## benzotriazole adsorbed on amorphous Al2O3 with 7.2 OH per nm², coverage 0.90 per nm², intact
r²SCAN+rVV10 results
remark: one small patch, and a learned potential made the glass; the surface is metastable, as it has a lower form
net QTAIM charge of the adsorbate: -0.04 e
vacuum level shift upon adsorption: -0.87 eV

## adsorbed Rh(CF3C(O)CC(CF3)O) on Rh(211)
rev-vdW-DF2 results
net atoms-in-molecules (AIM) charge of the adsorbate: -0.69 e
work function change upon adsorption at one adsorbate per 1.78 nm²: 0.41 eV
highest-frequency harmonic mode of the adsorbate: 1429 cm^-1

## CH3C(CH3)NC(CH3)(O)O adsorbed on Cu(111)
rev-vdW-DF2 results
net atoms-in-molecules (AIM) charge of the adsorbate: -1.11 e
work function change upon adsorption at one adsorbate per 0.9 nm²: -0.72 eV
highest-frequency harmonic mode of the adsorbate: 3080 cm^-1

## CH3CC/Ru(0001) adsorption system
rev-vdW-DF2 results
net atoms-in-molecules (AIM) charge of the adsorbate: -0.70 e
work function change upon adsorption at one adsorbate per 1.02 nm²: -0.41 eV
highest-frequency harmonic mode of the adsorbate: 3016 cm^-1

## CHNH2 adsorbed on Si-terminated ZrSi2(021) (axes c < a < b)
rev-vdW-DF2 results
net atoms-in-molecules (AIM) charge of the adsorbate: -0.84 e
work function change upon adsorption at one adsorbate per 0.92 nm²: -0.76 eV
highest-frequency harmonic mode of the adsorbate: 3446 cm^-1

## MeNH2 adsorbed on bare CoSi2(111), ending in a Si-Co-Si trilayer, coverage 0.91 per nm², intact
r²SCAN+rVV10 results
net QTAIM charge of the adsorbate: 0.00 e
adsorbate-induced work-function shift, Δφ: -1.19 eV

## SiHOC(CH3)(CHC(CH3)(O)) adsorbed on Ni(111)
rev-vdW-DF2 results
net atoms-in-molecules (AIM) charge of the adsorbate: -0.18 e
work function change upon adsorption at one adsorbate per 0.85 nm²: -0.83 eV
highest-frequency harmonic mode of the adsorbate: 3089 cm^-1

## cyclo[SiSiSi] surface species on molybdenum (321)
rev-vdW-DF2 results
remark: an adsorbate's atoms are at most weakly bonded to each other
net atoms-in-molecules (AIM) charge of the adsorbate: -0.73 e
work function change upon adsorption at one adsorbate per 1.11 nm²: 0.25 eV
highest-frequency harmonic mode of the adsorbate: 427 cm^-1

## atomic F adsorbed on AlN(0001), with three F for every four top Al atoms, coverage 1.00 per nm²
r²SCAN+rVV10 results
remark: the slab has an unscreened polarization field; a bond of the surface opens
net QTAIM charge of the adsorbate: -0.92 e
vacuum level shift upon adsorption: -0.20 eV
size of the Hirshfeld-partitioned spin moment on the adsorbed species: 0.01 Bohr magnetons

## CH2F2 on fluorinated m-HfO2(-111), surface F density 18.3 × 10¹⁴ cm⁻², coverage 0.76 per nm², intact
r²SCAN+rVV10 results
remark: the surface is metastable, as it has a lower form
net QTAIM charge of the adsorbate: 0.03 e
vacuum level shift upon adsorption: -0.30 eV

## Mo((CH3)3CN)(N(CH3)2) adsorbed on Si-terminated Mo5Si3(110)
rev-vdW-DF2 results
remark: a ligand is bound by another atom than usual
net atoms-in-molecules (AIM) charge of the adsorbate: -0.89 e
work function change upon adsorption at one adsorbate per 1.01 nm²: -1.18 eV
highest-frequency harmonic mode of the adsorbate: 3018 cm^-1

## trifluoroacetylacetone (enol) adsorbed on hydroxylated anatase TiO2(001), with 4.7 terminal OH per nm², coverage 0.78 per nm², intact
r²SCAN+rVV10 results
remark: the real surface's reconstruction is left out
net QTAIM charge of the adsorbate: 0.04 e
vacuum level shift upon adsorption: -0.53 eV

## Ru(acac)3 adsorbed on 4H-SiC(0001), with one OH on each top Si atom, coverage 0.56 per nm², intact
r²SCAN+rVV10 results
remark: an idealized termination
net QTAIM charge of the adsorbate: 0.01 e
vacuum level shift upon adsorption: -0.29 eV
size of the Hirshfeld-partitioned spin moment on the adsorbed species: 1.02 Bohr magnetons

## cyclic adsorbate CH(Si)CHCHCHCH on the silicon-terminated (011) facet of RhSi (MnP-type phase, lattice constants b < a < c)
rev-vdW-DF2 results
net atoms-in-molecules (AIM) charge of the adsorbate: -0.61 e
work function change upon adsorption at one adsorbate per 1.58 nm²: -0.38 eV
highest-frequency harmonic mode of the adsorbate: 3102 cm^-1

## Zr(NEt2)4 adsorbed on α-cristobalite SiO2(101) with 4.9 single silanols per nm², coverage 0.61 per nm², intact
r²SCAN+rVV10 results
remark: at best metastable, as a reacted form is lower in r2SCAN+rVV10
net QTAIM charge of the adsorbate: 0.14 e
vacuum level shift upon adsorption: -0.81 eV

## cyclo[CCHCHCHCH] adsorbed on Ni-terminated δ-Ni2Si(100) (axes b < a < c)
rev-vdW-DF2 results
net atoms-in-molecules (AIM) charge of the adsorbate: -0.43 e
work function change upon adsorption at one adsorbate per 1.05 nm²: -0.53 eV
highest-frequency harmonic mode of the adsorbate: 3142 cm^-1